1. a-InGaZnO4 with 6.9 surface OH sites per nm², band of the twist of SiH2 bonded to two O (one mode per cell) at the reacting site after the step O-SiH3* + H2O → O-SiH2(OH)* + H2 (earlier: SiH3(NiPr2) binds at O-H and loses NiPr2 as HNiPr2), cell area 1.2 nm²: r2SCAN+rVV10 (remark: one small patch, and a learned potential made the glass; the product may have lower forms) participation of the named motion in the band 55 %
2. clean Ru(0001), band of the bend of CH bonded to two C and Ru (mixed with the C-C stretch of CH bonded to two C and Ru; the 4th highest in wavenumber of 7 such; one mode per cell) at the reacting site after the step C5H5* → C5H4* + H* (earlier: Cp is adsorbed alone), cell area 1.0 nm²: r2SCAN+rVV10 (remark: the product may have lower forms) participation of the named motion in the band 52 %
3. Mo(110)-(2×1)-O surface, 0.5 ML O in threefold hollows, band of the rock of CH3 bonded to Si (mixed with the antisymmetric Si-C stretch of CH3 bonded to Si; the 2nd highest in wavenumber of 3 such; 2 modes per cell) at the reacting site after the step SiMe3(NMe2) → SiMe3* + NMe2*, cell area 1.1 nm²: r2SCAN+rVV10 (remark: the product may have lower forms) participation of the named motion in the band 45 %
4. bare Ir(111), band of the antisymmetric deformation of CH3 bonded to Ir (mixed with the umbrella of CH3 bonded to N; antisymmetric deformation of CH3 bonded to Si; 2 modes per cell) at the reacting site after the step SiMe3* → SiMe2* + Me* (earlier: SiMe3(NMe2) dissociates at its bond to NMe2), 1.0 nm² cell: r2SCAN+rVV10 (remark: the product may have lower forms) participation of the named motion in the band 59 %
5. hydroxylated α-cristobalite SiO2(101) (single silanols, 4.9 OH/nm²), band of the bend of OH bonded to Si (the highest in wavenumber of 3 such; one mode per cell) at the reacting site before the step O-Ru(C5H5)(CO)2* + H2O → O-Ru(OH)(CO)2* + CpH (earlier: RuCpEt(CO)2 binds at O-H and loses Et as C2H6), cell area 1.6 nm²: r2SCAN+rVV10 participation of the named motion in the band 76 %
6. hydroxylated MgO(111) at a bridging-OH coverage of 13.1 per nm², band of the bend of OH bonded to three Mg (mixed with the bend of OH bonded to Hf and three Mg; the 3rd highest in wavenumber of 4 such; 3 modes per cell) at the reacting site after the step O-H* + Hf(NMe2)4 → O-Hf(NMe2)3* + HNMe2, cell area 0.9 nm²: r2SCAN+rVV10 (remark: the product may have lower forms) participation of the named motion in the band 65 %
7. hydroxylated monoclinic HfO2(-111), with 2.3 terminal OH and 2.3 bridging OH per nm², band of the bend of OH bonded to two Hf (mixed with the symmetric Hf-O stretch of OH bonded to two Hf; antisymmetric Hf-O stretch of O bonded to four Hf; the 7th highest in wavenumber of 7 such; one mode per cell) at the reacting site before the step O-H* + O-Hf(OH)3* → (O)2Hf(OH)2* + H2O (earlier: HfCl4 binds at O-H and loses Cl as HCl, then H2O replaces the grafted group's Cl with OH, releasing HCl (three times)), 1.3 nm² cell: r2SCAN+rVV10 (remark: less sure, as it couples to atoms that were held) participation of the named motion in the band 29 %
8. β-Si3N4(0001) (NH2: 6.0 nm⁻², NH: 6.0 nm⁻²), band of the rock of SiH3 bonded to N (mixed with the bend of NH bonded to two Si; one mode per cell) at the reacting site after the step N-H* + SiH3(NiPr2) → N-SiH3* + HNiPr2, cell area 1.5 nm²: r2SCAN+rVV10 (remark: the product may have lower forms) participation of the named motion in the band 79 %